HSE06+D3(BJ) predicts that phosphorus substituting for tellurium (6-fold site) in arsenic tritelluride (As₂Te₃) (P1̄) (1 in 21) has a substitutional energy of 0.72 eV. HSE06 gives a neutral Sn vacancy in Nb2CuSn (P4/mmm) (32-atom cell, from the pure elements) (remark: doubtful: it includes the strain energy of another functional's geometry) an E_f of 3.84 eV. rVV10 predicts that Ge8S3Se3Te2 (Cm) (remark: without LO-TO splitting) has a maximum zone-center phonon frequency (no LO-TO splitting) of 282 cm^-1. LDA predicts that CdHf₅Si₄ (Imma) (far pair) (remark: doubtful: it includes the strain energy of another functional's geometry) has a defect pairing energy (negative when pairing is favourable) of 0.435 eV. LDA predicts that BiNiSe (0 0 1) (P2₁3) (9.2 Å film) (remark: doubtful: it includes the strain energy of another functional's geometry) has an E_surf of 0.66 J m⁻². r2SCAN predicts that La₂O₆SrZr (R3) has a calculated max. energy gap near EF of 4.705 eV and a calculated E_LUMO − E_HOMO of 4.705 eV. PBEsol gives a (001) slab of AgMnSnTe₃ (about 9 Å thick (on the ordered crystal's own axes), with S for the outermost Te) a mean NN distance of 2.678 Å, an out-of-plane distance between the outermost atoms of 7.088 Å and a substituent–host NN distance in the slab of 2.497 Å. revTPSS gives Ba₃IrO₆ (C2/m) a max. atomic spin moment ms of 1.595 Bohr magnetons. HISS predicts that the (100) surface of RbK2NbO4 (I-42m) (14.8 Å film) (remark: doubtful: it includes the strain energy of another functional's geometry) has an E_surf of 0.43 J m⁻². PBEsol predicts that Bi₄CaLi₈Sr (P2/m) has a formation energy from the elements of -0.68 eV atom⁻¹. r2SCAN predicts that AgSr₂ (1 0 1) (I4/mcm) (7.9 Å film) has a work function Φ of 2.54 eV. r2SCAN+SOC predicts that the (110) surface of Pt4Au (I4/m) (13.3 Å film) (remark: doubtful: it includes the strain energy of another functional's geometry) has an E_surf of 2.13 J m⁻². PBEsol predicts that F₄Tl₂Zn (1 0 0) (I4/mmm) (6.2 Å film) has a calculated lowest direct bandgap of 2.955 eV. PET-OMAD-S+D3(BJ) (machine-learned potential) gives palladium substituting for magnesium in magnesium nitride (Mg₃N₂) (Ia3̄) (1 in 24) a substitutional energy of 3.73 eV. r2SCAN predicts that calcium substituting for barium in barium yttrium oxide (BaY₂O₄) (Fd3̄m) (1 in 8) has a substitutional energy of -0.45 eV. HSE06 gives CaSnZn (101̄0) (P6₃mc) (8.0 Å film) a density of states N(E) averaged over approximately EF ± 0.2 eV of 0.453 states/eV per atom. HSE06 gives Cl₆CsI (112̄0) (R3̄m) (5.0 Å film) a mean NN distance of 2.627 Å, a slab thickness between the outermost nuclei of 3.478 Å and a minimum interatomic distance of 2.470 Å. PBEsol+DMFT gives In₂IrMg₄Ni (P6̄m2) a maximum long-time d-shell magnetic moment in the paramagnetic phase of 0.043 Bohr magnetons and a largest unscreened (instantaneous) d-shell local moment of 0.905 Bohr magnetons. MACE-MPA-0 (machine-learned potential) predicts that D019 Fe₃Ge (101̄0) (P6₃/mmc) (8.8 Å film) has an E_surf of 1.45 J m⁻². TM gives a neutral hydrogen vacancy (site 2 of 2) in H₃LiO₂ (C2/m) (48-atom cell, from the pure elements) (remark: doubtful: it includes the strain energy of another functional's geometry) an E_f of 2.71 eV. r2SCAN predicts that Al₆Ni₅Pt (0 1 0) (Cmmm) (12.3 Å film) has a mean NN distance of 2.461 Å, a slab thickness between the outermost nuclei of 10.49 Å and a minimum interatomic distance of 2.381 Å. r2SCAN gives a neutral interstitial lithium atom in F₆Rb₂Rh (P3̄m1) (27-atom cell) a calculated max. energy gap near EF of 2.300 eV and a calculated E_LUMO − E_HOMO of 0.000 eV. LDA predicts that Na6CdGe2 (C2/m) has a density of states N(E) averaged over approximately EF ± 0.4 eV of 0.199 states/eV per atom. HSE06 predicts that a neutral titanium antisite on the zirconium site in a sheet of I₄TiZr (36-atom cell) has an electron affinity χ of 3.91 eV.